{"formula": "InGaAl2N4", "sg": "P-42m, no. 111", "xc": "DFT-PBE", "hole mass (harmonic mean over directions) [m_e]": 0.457}
{"formula": "B2 ZrRu", "sg": "Pm-3m, no. 221", "xc": "DFT-PBE", "density of states within about 0.2 eV of the Fermi level [states/eV per atom]": 0.314}